Simulation summary

With DD-PBE0 on HSE06 geometries, we obtain for Cr_B in cubic BN (charge -1, spin 2, about Cs symmetry, nucleus: B with 4 N at 1.49 to 1.59 Å, 2.6 Å from the atom with the most spin, mean of 4 alike) a ¹¹B isotropic HFCC of 2.73 MHz, a dipolar hyperfine coupling T of ¹¹B (A∥ = a_iso + 2T) of 1.23 MHz, a boron-11 quadrupole coupling constant (QCC) of -0.62 MHz and a N↑ − N↓ in the atom's Voronoi cell of 0.026 electrons.